First-principles data

## CrB-type SiY in Cmcm
DFT-r2SCAN results
ρ: 4.47 g/cm³
energy of cohesion: 5.29 eV per atom
DOS at the Fermi level: 0.48 per eV per atom
experiment: density = 4.53 g/cm³ (X-ray)

## FeH₆Li₂ in Imm2
DFT-r2SCAN results
ρ: 1.78 g/cm³
decomposition energy (negative if stable): 57 meV per atom
energy of cohesion: 2.61 eV per atom

## IrSnTi in F4̄3m
DFT-r2SCAN results
ρ: 10.14 g/cm³
decomposition energy (negative if stable): 59 meV per atom
energy of cohesion: 5.69 eV per atom
DOS at the Fermi level: 0.86 per eV per atom

## Pd2TeSe3 in P1
DFT-r2SCAN results
ρ: 6.51 g/cm³
decomposition energy (negative if stable): 14 meV per atom
energy of cohesion: 3.32 eV per atom